Simulation summary

PuHBr₂ in P6₃/mmc was studied in r2SCAN+rVV10, where its ⟨q_Bader⟩(Pu) equals 1.83 e, its ⟨q_Bader⟩(H) equals -0.57 e and its ⟨q_Bader⟩(Br) equals -0.63 e.

Within r2SCAN, Ti₂ZnSn in I4/mmm is found to have a ⟨q_Bader⟩(Ti) of 0.90 e, a ⟨q_Bader⟩(Zn) of -0.69 e and a ⟨q_Bader⟩(Sn) of -1.10 e.

Within r2SCAN+U, SrFe(AsO₄)₂ in C2/m is found to have a ⟨q_Bader⟩(Sr) of 1.72 e, a ⟨q_Bader⟩(Fe) of 2.06 e, a ⟨q_Bader⟩(As) of 2.83 e and a ⟨q_Bader⟩(O) of -1.18 e.

Within r2SCAN, NaI₃O₈ in P4̄ is found to have a ⟨q_Bader⟩(Na) of 0.91 e, a ⟨q_Bader⟩(I) of 2.72 e and a ⟨q_Bader⟩(O) of -1.13 e.